In experiments on Ba(IO3)2 (C2/c), the formation enthalpy is -997.5 kJ/mol (298 K). r²SCAN+rVV10 gives trigonal Ba(IO₃)₂ (barium iodate) (space group P3̄) a formation energy of -1.15 eV atom⁻¹.

r2SCAN gives KIrTe2S6 (space group P-3) a formation energy of -0.40 eV atom⁻¹.

r2SCAN predicts that NaCd4As3 (space group P-3m1) has a formation energy of -0.28 eV atom⁻¹.

PBE predicts that cubic GaTm₃N (space group Pm3̄m) has a formation energy of -1.00 eV atom⁻¹.

vdW-DF3-opt2 predicts that RbNaO (space group R-3m) has a formation energy of -1.19 eV atom⁻¹.

r²SCAN+rVV10 gives orthorhombic MgTlBr₃ (space group Pnma) a formation energy of -1.42 eV atom⁻¹.

r²SCAN+rVV10 gives monoclinic CoO₂H (cobalt oxyhydroxide) (space group C2/m) (nonmagnetic calculation) a formation energy of -1.29 eV atom⁻¹.

r²SCAN+U predicts that hexagonal CoSr₃O₅ (space group P6₃mc) has a formation energy of -2.34 eV atom⁻¹.